Simulation summary

Task: estimate the DFT-r2SCAN result for Mg5Au4 in P63/mcm.
Answer: average Bader volume of Mg 6.1 Å³ and average Bader volume of Au 33.4 Å³

Q: What does DFT-r2SCAN give for MgFeGe2 in Cmcm?
A: The average Bader volume of Mg is 6.1 Å³, the average Bader volume of Fe is 15.5 Å³ and the average Bader volume of Ge is 20.4 Å³.